optB88-vdW//rev-vdW-DF2 run on AlI2 adsorbed on the Al/Sc-terminated Al3Sc(111) surface (remark: the same calculation in rev-vdW-DF2 missed its lab check) finished: formation energy (against Al(s), HI(g) and H2(g)) = -3.57 eV
r2SCAN on r2SCAN+rVV10 geometries run on clean (100)-oriented TiN surface, surface Ti atom (bonded to 5 N, and to O of the adsorbate; level with the adsorbate-free surface's top heavy atom; one of 2 alike) beside intact adsorbed CO2, coverage 0.86 × 10¹⁴ cm⁻² finished: Bader charge of Ti (ground state) = 1.91 e, Bader charge of Ti (with the core hole, counting its charge) = 1.53 e
rev-vdW-DF2 run on *SiClCH3 → *SiCH3 + *Cl on C54-TiSi2(111) (Si-terminated) (remark: this method missed its lab check) finished: activation barrier from the adsorbed reactant = 0.46 eV
LAK on r2SCAN geometries run on In-Ga-Zn oxide (amorphous, 10:1:1 metal atomic ratio), O atom (bonded to 4 In; 3.86 Å from the defect) at an O vacancy (charge 0; the missing O was bonded to 2 In and 1 Zn; nearest metals In at 1.7 Å, In at 1.9 Å, Zn at 2.1 Å, In at 3.4 Å and In at 3.5 Å) (remark: such values missed their lab check; a learned potential made the glass; it may ionize in a larger cell) finished: quadrupole coupling C_Q of ¹⁷O = 1.83 MHz
optB88-vdW//rev-vdW-DF2 run on reaction PtCl(CO)2* → PtCl(CO)* + CO* on Si-terminated PtSi(011) (axes b < a < c) (remark: the same calculation in rev-vdW-DF2 missed its lab check; a bond is so stretched that an adsorbate may be little more than its pieces; the barrier may be too low, as DFT didn't follow the whole path) finished: activation barrier from the adsorbed reactant = 0.52 eV
transition-state theory on r2SCAN+rVV10 run on a-Al2O3 with an OH site density of 7.2 sites/nm², reaction [C6H4N3]* + MoCl5 → Cl* + [C6H4N3]MoCl4 at a full inhibitor layer of benzotriazole (bound by benzotriazole + OH* → C6H4N3* + H2O; 3.6 per nm²), 1.11 nm² periodic slab, gas held at 10 Pa (remark: not checked against measurements; from a constrained structure, not a true saddle; one patch of a glass that a learned potential made; the slab has a lower form; with estimated vibrations) finished: log10 of the net rate per site in s⁻¹, ignoring competing reactions (250 °C) = -19.8, log10 of the net rate per site in s⁻¹, ignoring competing reactions (400 °C) = -15.9, log10 of the net rate per site in s⁻¹, ignoring competing reactions (550 °C) = -13.4
ωB97X-D3(BJ) run on gaseous SiF2(SH), name: difluoro(sulfanyl)silicon finished: zero-point energy = 0.422 eV, lowest harmonic wavenumber = 159 cm-1, highest harmonic wavenumber = 2749 cm-1
DFT-PBEsol run on Hf-substituted perovskite SrTiO3 (1 Hf on Ti sites per 4 formula units), biaxially strained (001) film, ε = -1%, space group P1 (remark: not checked against measurements; functionals give different space groups; for one orientation of the dopants) finished: theoretical band gap = 2.12 eV
r2SCAN ΔSCF on r2SCAN+rVV10 geometries run on bare m-ZrO2(-111) surface, surface O atom (bonded to 3 Zr, and to Hf of the adsorbate; 0.2 Å below the adsorbate-free surface's top heavy atom) beside the adsorbed product of the step HfCl4 → HfCl3* + Cl*, coverage 0.75 × 10¹⁴ cm⁻² (remark: its lab check passed, but had no case like this; the product may have lower forms) finished: core-level O 1s binding energy (from the vacuum level of the adsorbate-free surface, calibrated to one measured line) = 535.75 eV, core-level O 1s binding-energy shift (relative to the substrate's own line) = 0.60 eV, initial-state part of the O 1s shift (relative to the substrate's own line) = 0.48 eV, final-state (screening) part of the O 1s shift (relative to the substrate's own line) = 0.12 eV
optB88-vdW//r2SCAN+rVV10 run on a-TiO2 with an OH site density of 4.1 sites/nm², reaction O-H* + Ru(tmm)(CO)3 → O-Ru(CO)3(tmm·H)* (Ru(tmm)(CO)3 = tricarbonyl(trimethylenemethane)ruthenium) at a full inhibitor layer of 3-hexyne (bound by hexyne + H* → C6H11*; 2.7 per nm²), surface cell area 1.46 nm² (remark: not checked against measurements; one patch of a glass that a learned potential made) finished: transition-state energy (relative to the separated reactants) = 1.32 eV, activation barrier (from the adsorbed state) = 1.98 eV, shift of the transition-state energy by the inhibitor (inhibited less uninhibited surface, each at its best site) = 1.22 eV, reaction energy (from the separated reactants to the adsorbed products) = 0.28 eV
DFT-r2SCAN run on quartz (silicon dioxide) (#154), hydrogen-magnesium pair (H_i–Mg_Si), N↑ − N↓ equivalent to 0 μB at q = +1 and 1 μB at q = 0, higher-lying local minimum at q = +1 (remark: it has rearranged away from the named sites; such values missed their lab check) finished: relaxation energy (charge 0, from the geometry of charge +1) = 4.88 eV
PBE0-D3(BJ) on r2SCAN+rVV10 geometries run on amorphous SiOCN with 11 at.% H (Si40O40N18C10H14 model), reaction Si-O + NH3 → Si-NH2 + H-O of one molecule with one Si-O bond, at one 1.68 Å bond picked for a low transition state, with the attacked Si bonded to 2 O, 1 N and 1 C, and the leaving O to 2 Si at an angle of 153° to the bond (remark: not checked against measurements; the glass is a bond-switching model; other bonds change too) finished: energy of the molecule beside the bond before it reacts (relative to the free gas and the empty glass) = -0.42 eV
transition-state theory on PBE0-D3(BJ) run on gas-phase reaction SiH3(iPr) → SiH4 + propene (remark: not checked against measurements) finished: log10 of the high-pressure rate constant in s⁻¹ (200 °C) = -22.4, log10 of the high-pressure rate constant in s⁻¹ (300 °C) = -16.2, log10 of the high-pressure rate constant in s⁻¹ (400 °C) = -11.9
r2SCAN with half a core hole run on amorphous InGaZnO4 (a-InGaZnO4), O atom (neighbours Ga at 1.90 Å (which has 4 O), In at 2.13 Å (5 O), In at 2.14 Å (5 O); 2.67 Å from the defect) at an O vacancy (charge 0; the missing O was bonded to 1 In, 1 Ga and 1 Zn; nearest metals In at 1.8 Å, Zn at 1.9 Å, Ga at 2.3 Å, In at 2.9 Å and In at 3.5 Å) (remark: such values missed their lab check; a learned potential made the glass) finished: shift of the onset of the O K-edge absorption (relative to the same atom without the defect) = 0.20 eV, shift of the centroid of the O K-edge absorption (relative to the same atom without the defect) = -0.18 eV
a collision-limit estimate on ωB97M(2)//PBE0-D3(BJ) with Lindemann falloff run on the gas-phase reaction MoOI4 → MoOI3 + I (remark: not checked against measurements) finished: log10 of an upper bound on the rate constant in s⁻¹ (300 °C, in 100 Pa of N2) = 5.9
HISS run on N_O in amorphous In-Ga-Zn-O (In:Ga:Zn = 4:2:3), where the host O had bonds of 1.80 Å to Ga, 1.89 Å to Zn and 2.14 Å to In (remark: a learned potential made the glass; not checked against measurements, and a related check on crystals missed; one site in one model) finished: reaction energy of filling the O vacancy (negative if favourable) (from ½N2, charge 0 when empty and -1 when filled, Fermi level at the conduction band minimum) = -0.26 eV, reaction energy of filling the O vacancy (negative if favourable) (from ½N2, charge +2 when empty and -1 when filled, Fermi level at the conduction band minimum) = -1.18 eV